Calculated properties

compound  symmetry  functional  mass per unit volume [g cm⁻³]  energy relative to the most stable decomposition products [meV per atom]
Sr4Mn4O11  Amm2  r2SCAN+U  5.18  21